r2SCAN gives a substitutional sulfur impurity at the arsenic site (site 3 of 3) in ordered GaP0.625As0.375 in P1 (substituted fraction x = 1/6) a lattice constant a of 3.915 Å, a lattice constant b of 8.725 Å, a lattice constant c of 10.39 Å, a mean distance from the doped site to its 4 nearest neighbours of 2.465 Å and a change in volume per atom of 0.227 %.

r2SCAN gives La8P3NTe4 in R-3m a lattice constant a of 8.575 Å and a lattice constant c of 22.28 Å.

r2SCAN gives elpasolite Rb2NaCuF6 a lattice constant a of 8.345 Å. In experiments on Rb2NaCuF6 (Fm-3m), a = 8.368 Å (cubic elpasolite).

HSE06 predicts that monocalcium silicate-walstromite has a lattice constant a of 6.690 Å, a lattice constant b of 6.737 Å and a lattice constant c of 9.348 Å.